Sr$_{4}$RhAg$_{3}$ in R-3m, rhombohedral | PBEsol (remark: without LO-TO splitting) | highest phonon wavenumber at q = 0 (without LO–TO splitting) 134 cm^-1
CsAgCdSe$_{2}$ in I-4m2, tetragonal | mBJ | CBM effective mass 0.28 m0
RhAgNiAl$_{5}$ in P3m1, trigonal, P = 2 GPa | r²SCAN | unit-cell parameter a 4.176 Å | c lattice constant 7.868 Å | crystal density 5.650 g/cc | nearest-neighbor distance averaged over all atoms 2.480 Å | min. Ni–1NN distance 2.508 Å | distance from Ni to its farthest first-shell neighbor 3.106 Å
ScBr$_{3}$ in P6$_{3}$/m, hexagonal | r²SCAN | atomic volume 35 Å³/atom
LaOsAl$_{4}$ in Pmma, orthorhombic | PBEsol | ΔH$_{f}$ -0.5 eV/atom
Ti$_{2}$BiSb$_{3}$ in Fmm2, orthorhombic, (001) in-plane biaxial strain of -0.5% | vdW-DF | electronic DOS in a window of about ±0.2 eV centered on the Fermi energy 0.432 states/eV per atom | elastic strain energy 0.500 meV per atom | ⟨σ$_{∥}$⟩ (tension positive) -0.680 GPa
Ti$_{3}$W$_{3}$Al$_{2}$C$_{4}$ in P3m1, trigonal | MACE-MPA-0 (machine-learned potential) | Voigt–Reuss–Hill shear modulus 154.7 GPa | isotropic Young's modulus in the Voigt–Reuss–Hill (VRH) scheme 386.8 GPa | stiffness matrix element C11 468.2 GPa | stiffness matrix element C12 160.5 GPa | stiffness matrix element C13 158.7 GPa | stiffness matrix element C33 431.6 GPa
BaLa$_{2}$Nb$_{2}$O$_{9}$ in I4/mmm, tetragonal | MACE-MPA-0+D3(BJ) (machine-learned potential) | lowest zone-center optical phonon frequency (negative if imaginary) -34.56 cm^-1
PtAg in R-3m, rhombohedral | EAM (force field) | atomic volume 16 Å³/atom
Ga3Al2P2Sb3 in I-4m2, +4.5% shear strain between [110] and [001] | B1WC | calculated E$_{gap}$ 0.9 eV
Ru$_{2}$Co$_{3}$PtAl$_{6}$ in P4/mmm, tetragonal | PET-OMat-S (machine-learned potential) | atomic volume 13 Å³/atom
ordered Cd$_{2}$Sn$_{0.5}$Si$_{0.5}$O$_{4}$ in P2/m, monoclinic | HSE06 | calculated E$_{gap}$ 2.2 eV
Sr2Ti2Sb2OF2 in I4/mmm, +1.5% biaxial strain in the (001) plane | PET-OMat-S (machine-learned potential) | atomic volume 21 Å³/atom
In$_{2}$Ti$_{2}$O$_{7}$ in C2/m, monoclinic | HSE06 | unit-cell parameter a 6.471 Å | lattice parameter b 9.079 Å | c lattice constant 5.204 Å | crystal density 4.835 g/cc | nearest-neighbor distance averaged over all atoms 1.877 Å | ∠(a, c) of the conventional cell 100.7 deg
Co$_{3}$PtCu in R3m, rhombohedral, P = 5 GPa | r²SCAN | (V − V$_{0}$)/V$_{0}$ -2.302 %
CSe$_{2}$ in Cmce, orthorhombic | TASK | CBM effective mass 1.81 m0
ordered NaGaS$_{1.5}$Se$_{0.5}$ in R3m, rhombohedral | r²SCAN+D3(BJ) | atomic volume 25 Å³/atom
Hf$_{2}$InSi$_{2}$ in Immm, orthorhombic | SCAN | calculated E$_{gap}$ 0.0 eV
MnFe$_{2}$In in P4/mmm, tetragonal | LDA | electronic DOS in a window of about ±0.2 eV centered on the Fermi energy 1.039 states/eV per atom | mean Fermi speed 2.551 10⁵ m/s | spin polarisation near the Fermi level 15.50 % | Voigt–Reuss–Hill shear modulus 66.03 GPa | isotropic Young's modulus in the Voigt–Reuss–Hill (VRH) scheme 174.5 GPa | stiffness matrix element C11 204.7 GPa
PaRu2In in Fm-3m | r²SCAN | bulk elastic modulus 183 GPa
Ti$_{3}$VB$_{4}$ in Cm, monoclinic, +1.5% strain along [100], no Poisson relaxation | TM | electronic DOS in a window of about ±0.2 eV centered on the Fermi energy 0.480 states/eV per atom
La12PdAuIn4 in P-62m | BLYP | electronic DOS in a window of about ±0.4 eV centered on the Fermi energy 1.297 states/eV per atom
NaPb$_{4}$Ta$_{3}$O$_{12}$ in Im-3m, cubic | PBEsol | ΔH$_{f}$ -2.1 eV/atom
C$_{5}$H$_{7}$N$_{3}$O$_{3}$ in P2$_{1}$/c, monoclinic | r²SCAN+D3(BJ) (remark: doubtful: two programs disagree under rVV10) | unit-cell parameter a 3.964 Å
SnGe in P63/mmc | MS2 (remark: doubtful: it includes the strain energy of another functional's geometry) | ΔH$_{f}$ 0.2 eV/atom
NbW7 in P4/mmm, at 16 GPa | r²SCAN | (V − V$_{0}$)/V$_{0}$ -4.738 %
MgSc$_{2}$O$_{4}$ in Cmce, orthorhombic, keeping the MgLu$_{2}$O$_{4}$ lattice | HSE06 | CBM effective mass 1.14 m0
Ba$_{3}$Ca$_{3}$CdAu$_{4}$ in Cm, monoclinic | LDA | electronic DOS in a window of about ±0.4 eV centered on the Fermi energy 0.701 states/eV per atom
NbMoCr2N2 in P4mm, -1.5% biaxial strain in the (001) plane | r²SCAN | electronic DOS in a window of about ±0.2 eV centered on the Fermi energy 0.370 states/eV per atom | elastic strain energy 12.34 meV per atom | ⟨σ$_{∥}$⟩ (tension positive) -12.43 GPa
Ge$_{5}$Se$_{2}$I$_{6}$ in C2/m, monoclinic | r²SCAN+rVV10 | atomic volume 31 Å³/atom
TaWS$_{2}$Se$_{2}$, 2D sheet | HSE06 | calculated E$_{gap}$ 0.0 eV
Sr$_{2}$Cd$_{2}$As$_{3}$ in C2/m, monoclinic | SevenNet-l3i5 (machine-learned potential) | Voigt–Reuss–Hill shear modulus 20.10 GPa | isotropic Young's modulus in the Voigt–Reuss–Hill (VRH) scheme 51.94 GPa | ν$_{VRH}$ 0.292 | longitudinal wave velocity of the polycrystalline aggregate 3.536 km s⁻¹ | transverse sound velocity v$_{t}$ of the polycrystalline aggregate 1.916 km s⁻¹ | θ$_{D}$ from elastic constants 212.0 K